When a two-dimensional (2D) nanosheet of Pt₃S₂Te₂Se₂ is calculated with r²SCAN, the ionization energy is 5.3 eV.